Formula	System	Theory	Remark	Large-signal permittivity along b over ±1 MV/cm	Induced polarization along b at 1 MV/cm (stiffer sense) [μC/cm2]	Stored energy density U under an electric field of 1 MV/cm in the less polarizable sense along b [J/cm³]	ΔPb from 0 to 1 MV/cm (E ∥ b, softer sense) [μC/cm2]	Dielectric energy density at 1 MV/cm applied in the more easily polarised sense of the b axis [J/cm³]
Ruddlesden-Popper Sr5Ti4O13 with 2 Zr for Ti in 2 formula units	lowest arrangement found, stress-free, space group Cc, the ideal Ruddlesden-Popper cell's axes a ≤ b, single domain at 0 K and fixed strain	PBEsol	the same calculation in r2SCAN+rVV10 missed its lab check; seems to include a switch that may be irreversible; the cell is polar, so this may be a frozen ferroelectric's response	189	11.92	5.02	21.42	6.31